Calculations on a S-on-P substitution (SP) in a sheet of AgBiPCl (25% S-doped, at an in-plane biaxial strain of +1%) with WC (remark: doubtful: the moment doesn't fit the electron count, so bands are partly filled on this k-mesh) yield a total spin moment per cell of 0.850 μB and a maximum spin magnetic moment on a single atom of 0.212 μB.